Simulation summary

[r2SCAN+rVV10] a-SiCN:H (39 at.% H, Si₃₆N₂₂C₂₈H₅₄), reaction Si-H + NH3 → Si-NH2 + H2 of one molecule with one Si-H bond, at one 1.5 Å bond picked for a low transition state, with the attacked Si bonded to 2 H, 1 N and 1 C, and the leaving H to 1 Si (remark: the glass is a bond-switching model): zero-point contribution to the precursor-state energy (referenced to the gas-phase molecule and pristine glass) = 0.04 eV, ZPE-corrected minus uncorrected reaction energy (relative to the free gas and the empty glass, by-product released to the gas phase) = -0.17 eV
[r2SCAN+rVV10] vitreous SiO₂, reaction Si-O + CH3OH → Si-OCH3 + H-O of one molecule with one Si-O bond, at one 1.63 Å bond picked as typical, with the attacked Si bonded to 4 O, and the leaving O to 2 Si at an angle of 126° to the bond (remark: a learned potential made the glass): zero-point contribution to the precursor-state energy (referenced to the gas-phase molecule and pristine glass) = 0.10 eV, ZPE correction to the reaction energy (from the gas-phase molecule and pristine glass) = 0.09 eV